HSE06 run on Pt-Pd-Ni-Ga compound PtPdNiGa (space group Pmmm, No. 47) finished: density of states within about 0.2 eV of the Fermi level = 0.218 states/eV per atom, spin polarisation near the Fermi level = -22.27 %, largest spin moment on one atom = 0.918 μB
HSE12 run on Sb5Se2 (space group I4/mmm) finished: calculated band gap = 0.00 eV